Computed values

diamond cubic Si (Fd-3m), N on Si's site next to Sn on Si's site, charge 0, spin 1/2, about C3v symmetry, nucleus: Si with 1 N at 1.87 Å and 3 Si at 2.36 to 2.43 Å, 3.61 Å from the atom with the most spin, mean of 3 alike
functional: r2SCAN on HSE06 geometries
remark: the isotropic part lacks core polarization
Fermi-contact hyperfine coupling a for silicon-29: 2.35 MHz
²⁹Si dipolar hyperfine coupling T (A∥ = a_iso + 2T): -1.88 MHz

β-Si3N4, carbon substituting for silicon next to interstitial oxygen, charge -1, spin 1/2, about C1 symmetry, nucleus: Si with 4 N at 1.71 to 1.75 Å, 1.71 Å from the atom with the most spin
functional: HSE06
remark: this charge is never the stable one; the isotropic part lacks core polarization
Fermi-contact hyperfine coupling a for silicon-29: 33.0 MHz
²⁹Si dipolar hyperfine coupling T (A∥ = a_iso + 2T): -0.79 MHz

4H-SiC, silicon vacancy defect next to interstitial fluorine, 4H polytype, charge 0, spin 3/2, on the hexagonal site of Si, about Cs symmetry, nucleus: Si with 4 C at 1.84 to 1.89 Å, 1.84 Å from the atom with the most spin, mean of 5 alike
functional: HSE06
remark: a state with opposed spins is lower; not HSE06's ground state; the isotropic part lacks core polarization
Fermi-contact hyperfine coupling a for silicon-29: 11.4 MHz
²⁹Si dipolar hyperfine coupling T (A∥ = a_iso + 2T): 0.15 MHz

α-quartz SiO2, oxygen vacancy defect, charge +1, spin 1/2, about C1 symmetry, nucleus: Si with 4 O at 1.58 to 1.82 Å, part of the defect, 4.45 Å from the atom with the most spin
functional: DD-PBE0 on HSE06 geometries
remark: this charge is never the stable one; the isotropic part lacks core polarization
Fermi-contact hyperfine coupling a for silicon-29: 0.20 MHz
²⁹Si dipolar hyperfine coupling T (A∥ = a_iso + 2T): -0.27 MHz